crystal  system  theory  remark  result
OH-terminated α-cristobalite SiO$_2$(101) with 4.9 single Si-OH groups per nm²  band of the Si-O stretch of OH bonded to Si (mixed with the motion of the slab's own bonds; the higher in wavenumber of 2 such; one mode per cell) at the reacting site after the step O-Ru(C5H5)* + H2O → O-Ru(OH)* + CpH (earlier: RuCp2 binds at O-H and loses Cp as CpH), supercell cross-section 1.6 nm²  rev-vdW-DF2  such values missed their lab check in r2SCAN+rVV10; the product may have lower forms  harmonic wavenumber 999 cm-1
bare Ru(0001)  band of the Ru-C stretch of CH bonded to two C and Ru (mixed with the skeletal bend at CH bonded to two C and Ru; the higher in wavenumber of 2 such; one mode per cell) at the reacting site after the step RuCp2 → Ru(C5H5)* + C5H5*, 1.0 nm² cell  r2SCAN+rVV10  such values missed their lab check in r2SCAN+rVV10; the product may have lower forms  harmonic wavenumber 390 cm-1; harmonic wavenumber with D in place of H 377 cm-1
clean Si(100)-p(2×2) with buckled dimers  band of the rock of CH3 bonded to N (mixed with the antisymmetric N-C stretch of CH3 bonded to N; the 3rd highest in wavenumber of 3 such; 2 modes per cell) at the reacting site after the step HfCp(NMe2)3 → Hf(C5H5)(NMe2)2* + NMe2*, supercell cross-section 1.2 nm²  rev-vdW-DF2  the product may have lower forms  harmonic wavenumber (intensity-weighted mean) 1036 cm-1